Calculated properties

crystal & case & theory & remark & minimum bond distance r$_{min}$(Al–N) [angstrom] & largest bond length d(Al–N) [angstrom] & distance from surface Al to the bonded F atom of the adsorbate [angstrom] \\
\hline
clean AlN(10$\bar{1}$0) slab & surface Al atom (bonded to 3 N, and to F of the adsorbate; 0.1 Å below the adsorbate-free surface's top heavy atom; one of 2 alike) beside reacted SiF4 (split into F3Si (on Al and N) and F (on Al)), adsorption density 1.08 nm⁻² & r2SCAN+rVV10 & other products may be lower & 1.77 & 1.88 & 1.91 \\